Simulation summary

We ran LDA on K/Ta co-substituted Sr5Ti4O13 (Ruddlesden-Popper phase, 1 K replacing Sr and 1 Ta replacing Ti in 2 f.u.) (space group C2, fully optimized lattice, most stable atomic arrangement found) (remark: not checked against measurements) and found that its computed bandgap is 1.9 eV.
We ran HSE06 on r2SCAN+rVV10 geometries on wurtzite ZnO with Na on 16.7% of the cation sites and In on 16.7% of the cation sites (stress-free, one quasi-random Zn32Na8In8O48 cell, lowest unconstrained path found for polarization reversal in 48 formula units) and found that its computed bandgap (at the transition state) is 1.8 eV.
When wurtzite GaN co-doped with Mg (8.33% of cation sites) and Si (8.33% of cation sites) ((0001) layer biaxially strained by +2%, one Ga40Mg4Si4N48 quasirandom cell, no configurational averaging) is calculated with HSE06 on r2SCAN+rVV10 geometries (remark: this method missed its lab check), the computed bandgap (counting any defect levels) is 3.0 eV.
We ran HSE06 on r2SCAN+rVV10 geometries on Sc:HfO2 in the non-polar Pbcn phase, with Sc on 6.25% of cation sites and compensating V_O on 1.56% of O sites (on a (111) polar-phase template at +3% epitaxial strain, in its own energetically favored orientation, one Hf30Sc2O63 quasirandom configuration) (remark: not checked against measurements) and found that its computed bandgap (counting any defect levels) is 5.4 eV.